First-principles data

reduced-density amorphous InGaZnO4 (ρ = 5.24 g cm⁻³), O atom (bonded to 2 In and 2 Zn at 1.89 to 2.38 Å), quenched structure 3, no defects by LAK on r2SCAN geometries (remark: such values missed their lab check; a learned potential made the glass) -> C_Q (e²qQ/h) of ¹⁷O -2.00 MHz
amorphous indium gallium zinc oxide with an atomic ratio of In:Ga:Zn = 3:1:1, O atom (bonded to 3 In; 3.70 Å from the defect) at an O vacancy (charge 0; the missing O was bonded to 2 In and 1 Zn; nearest metals In at 1.7 Å, Zn at 1.8 Å, In at 1.9 Å, In at 3.3 Å and Zn at 3.3 Å) by HSE06 on r2SCAN geometries (remark: such values missed their lab check; a learned potential made the glass; it may ionize in a larger cell; includes a lasting rearrangement of the glass) -> C_Q (e²qQ/h) of ¹⁷O -4.56 MHz
amorphous indium gallium zinc oxide with an atomic ratio of In:Ga:Zn = 2:1:3, O atom (bonded to 1 In and 3 Zn at 1.89 to 2.23 Å), quenched structure 1, no defects by LAK on r2SCAN geometries (remark: such values missed their lab check; a learned potential made the glass) -> C_Q (e²qQ/h) of ¹⁷O -2.65 MHz
amorphous indium gallium zinc oxide with an atomic ratio of In:Ga:Zn = 5:1:6, O atom (bonded to 1 In, 1 Ga and 1 Zn; 2.79 Å from the defect) at an O vacancy (charge +2; the missing O was bonded to 1 In, 1 Ga and 2 Zn; nearest metals In at 2.2 Å, Zn at 2.6 Å, Zn at 2.8 Å, Ga at 2.9 Å and Zn at 3.0 Å) by r2SCAN (remark: such values missed their lab check; a learned potential made the glass; the structure isn't a minimum in HSE06) -> C_Q (e²qQ/h) of ¹⁷O 3.07 MHz, η_Q 0.50
amorphous Ga-Zn-O with Ga:Zn = 1:1, O atom (bonded to 1 Ga and 3 Zn; 3.13 Å from the defect) at interstitial H (charge +1; as a hydroxyl; nearest metals Ga at 2.4 Å, Ga at 2.5 Å, Ga at 2.5 Å, Zn at 2.6 Å and Zn at 2.7 Å) by r2SCAN (remark: such values missed their lab check; a learned potential made the glass) -> C_Q (e²qQ/h) of ¹⁷O -2.54 MHz, η_Q 0.83
amorphous indium gallium zinc oxide with an atomic ratio of In:Ga:Zn = 2:2:1, O atom (bonded to 2 Ga and 1 Zn; 3.79 Å from the defect) at interstitial H (charge -1; as H on metal; nearest metals Zn at 1.6 Å, In at 2.0 Å, In at 3.3 Å, Ga at 3.4 Å and In at 3.6 Å) by LAK on r2SCAN geometries (remark: such values missed their lab check; a learned potential made the glass; usually not the lowest form at this charge; includes a lasting rearrangement of the glass) -> C_Q (e²qQ/h) of ¹⁷O 4.92 MHz
amorphous indium gallium zinc oxide with an atomic ratio of In:Ga:Zn = 4:1:1, O atom (bonded to 3 In and 1 Zn; 3.79 Å from the defect) at interstitial H (charge +1; as a hydroxyl; nearest metals Zn at 2.4 Å, In at 2.5 Å, In at 2.6 Å, In at 2.7 Å and In at 2.7 Å) by r2SCAN (remark: such values missed their lab check; a learned potential made the glass) -> C_Q (e²qQ/h) of ¹⁷O 1.45 MHz, η_Q 0.86
amorphous In-Zn oxide (In:Zn = 2:1), O atom (bonded to 4 In; 3.74 Å from the defect) at an O vacancy (charge +2; the missing O was bonded to 3 In and 1 Zn; nearest metals Zn at 1.9 Å, In at 2.3 Å, In at 2.6 Å, In at 2.7 Å and In at 3.2 Å) by HSE06 on r2SCAN geometries (remark: such values missed their lab check; a learned potential made the glass; the sign means little, as η is near 1) -> C_Q (e²qQ/h) of ¹⁷O -3.33 MHz
amorphous indium gallium zinc oxide with an atomic ratio of In:Ga:Zn = 1:1:2, O atom (bonded to 1 In and 3 Zn; 3.46 Å from the defect) at an O vacancy holding two H (charge +2; as one H on metal and a hydroxyl; the missing O was bonded to 2 In and 2 Zn; nearest metals Zn at 1.8 Å, In at 2.1 Å, In at 2.4 Å, Zn at 3.0 Å and Ga at 3.4 Å) by HSE06 on r2SCAN geometries (remark: such values missed their lab check; a learned potential made the glass) -> C_Q (e²qQ/h) of ¹⁷O 2.43 MHz
amorphous In-Ga oxide (In:Ga = 1:5), O atom (bonded to 1 In and 2 Ga; 3.92 Å from the defect) at interstitial H (charge -1; as H on metal; nearest metals Ga at 1.6 Å, In at 2.5 Å, Ga at 3.0 Å, Ga at 3.2 Å and Ga at 3.5 Å) by HSE06 on r2SCAN geometries (remark: such values missed their lab check; a learned potential made the glass; usually not the lowest form at this charge) -> C_Q (e²qQ/h) of ¹⁷O 6.56 MHz
amorphous indium gallium zinc oxide with an atomic ratio of In:Ga:Zn = 4:2:3, O atom (bonded to 2 In and 1 Zn; 2.90 Å from the defect) at an O vacancy holding two H (charge +2; as one H on metal and a hydroxyl; the missing O was bonded to 1 In, 1 Ga and 2 Zn; nearest metals Ga at 1.8 Å, Zn at 2.1 Å, In at 2.5 Å, Zn at 2.9 Å and Zn at 3.5 Å) by LAK on r2SCAN geometries (remark: such values missed their lab check; a learned potential made the glass) -> C_Q (e²qQ/h) of ¹⁷O 3.98 MHz
amorphous In-Ga-Zn oxide (In:Ga:Zn = 3:1:2), O atom (bonded to 3 In and 1 Ga at 1.89 to 2.37 Å), defect-free, quenched sample 2 by HSE06 on r2SCAN geometries (remark: such values missed their lab check; a learned potential made the glass; the sign means little, as η is near 1) -> C_Q (e²qQ/h) of ¹⁷O 2.40 MHz
amorphous Ga-Zn-O with Ga:Zn = 5:1, O atom (bonded to 3 Ga; 2.48 Å from the defect) at an O vacancy (charge 0; the missing O was bonded to 3 Ga; nearest metals Ga at 1.6 Å, Ga at 1.6 Å, Ga at 2.3 Å, Ga at 3.3 Å and Ga at 3.7 Å) by LAK on r2SCAN geometries (remark: such values missed their lab check; a learned potential made the glass) -> C_Q (e²qQ/h) of ¹⁷O 4.70 MHz
amorphous Ga-Zn-O with Ga:Zn = 2:1, O atom (bonded to 3 Ga; 3.66 Å from the defect) at an O vacancy holding two H (charge +2; as one H on metal and a hydroxyl; the missing O was bonded to 3 Ga; nearest metals Ga at 1.6 Å, Ga at 2.0 Å, Ga at 2.3 Å, Zn at 3.1 Å and Ga at 3.2 Å) by LAK on r2SCAN geometries (remark: such values missed their lab check; a learned potential made the glass) -> C_Q (e²qQ/h) of ¹⁷O 5.14 MHz
amorphous indium gallium zinc oxide with an atomic ratio of In:Ga:Zn = 2:1:1, O atom (bonded to 2 Ga and 1 Zn; to 1 In, 2 Ga and 1 Zn without the defect; 1.97 Å from the defect) at interstitial H (charge -1; as a hydroxyl; nearest metals Ga at 2.4 Å, Ga at 2.7 Å, In at 2.7 Å, Ga at 2.8 Å and Ga at 3.1 Å) by LAK on r2SCAN geometries (remark: such values missed their lab check; a learned potential made the glass; the structure isn't a minimum in HSE06; it may ionize in a larger cell; metals trap two of the electrons, and in HSE06 such forms are almost never as stable as charge +1) -> C_Q (e²qQ/h) of ¹⁷O 3.71 MHz
amorphous indium gallium zinc oxide with an atomic ratio of In:Ga:Zn = 1:2:1, O atom (bonded to 1 Ga and 2 Zn at 1.85 to 1.97 Å), quenched structure 3, no defects by LAK on r2SCAN geometries (remark: such values missed their lab check; a learned potential made the glass) -> C_Q (e²qQ/h) of ¹⁷O 4.82 MHz